First-principles data

Task: estimate the r²SCAN+rVV10 result for monoclinic Ba4CoNi3Ga8 (space group Cm) (remark: doubtful: it includes the strain energy of another functional's geometry).
Answer: energy of mixing ΔE_mix (reference states: BaNiGa2 and BaCoGa2, both in space group Cmcm) -0.647 meV atom⁻¹

Q: What does HISS give for Ba2CoNiGa4 (space group P-1) (remark: doubtful: it includes the strain energy of another functional's geometry)?
A: The energy of mixing ΔE_mix (reference states: BaNiGa2 and BaCoGa2, both in space group Cmcm) is -2.483 meV atom⁻¹.